Computed values

PBE run on InGaAlSb2As (Pm) (remark: doubtful: it includes the strain energy of another functional's geometry) finished: energy of mixing from InGaAlAs3 and InGaAlSb3 in the Pm structure = 29.60 meV/atom